the reaction CHC* → CH* + C* on Si-terminated tetragonal WSi2(112) by harmonic transition-state theory on r²SCAN+rVV10//rev-vdW-DF2 (remark: the same calculation in rev-vdW-DF2 missed its lab check on barriers; a much lower path may exist) -> log10 of the forward rate constant in s⁻¹ at 200 °C -9.9, log10 of the forward rate constant in s⁻¹ at 300 °C -5.9, log10 of the forward rate constant in s⁻¹ at 400 °C -3.0
hexagonal Zr3Al3C5 (No. 194), structure optimized with r2SCAN by LAK + Boltzmann transport with a constant mean free path (remark: not checked against measurements) -> [ρ(B) − ρ(0)]/ρ(0) (orbital, B ⊥ J, mean of three axes, Bλ = 100 T nm) 0.77 %, [ρ(B) − ρ(0)]/ρ(0) (orbital, B ⊥ J, mean of three axes, Bλ = 1000 T nm) 46 %, relative resistivity change from orbital motion in a longitudinal magnetic field, averaged over three axes at Bℓ = 100 T nm 0.020 %, relative resistivity change from orbital motion in a longitudinal magnetic field, averaged over three axes at Bℓ = 1000 T nm 0.83 %
dissociation of adsorbed SiH3 into adsorbed SiH2 and H on W(110) by r²SCAN+rVV10//rev-vdW-DF2 (remark: not checked against measurements) -> reaction energy at infinite separation of the adsorbed species -0.47 eV
N at the coincidence interface of Ir(111) with bcc Ta(110), one solute atom per 0.77 nm², matched at 6:5 surface cells, rotated by 19.5°, Ta strained by 0.8% and -1.3% by r²SCAN (remark: not checked against measurements; an idealized interface, with no sites tried inside the Ta; the conductor would break within itself first) -> free surface segregation energy, bulk Ir interstitial site → Ir fracture surface (negative when surface-bound) -3.08 eV